[r²SCANh] tetragonal bismuth oxybromide: total magnetic moment per atom = 0.00 μ_B/atom
[r2SCAN] Th₃Ni₂PtP₄ (thorium nickel platinum phosphide) (#122): ΔEf = -1.23 eV per atom
[PBE linear response] Lu₆VSb₂ (lutetium vanadium antimonide) (#189), transition: Curie: Weiss constant θ from linear-response Jij = 253 K, magnon bandwidth from linear-response theory = 187 meV, spin stiffness D from linear-response theory = 527 meV Å²
[PBE] AgInS₂ (silver indium sulfide) (#119): ΔEf = -0.34 eV per atom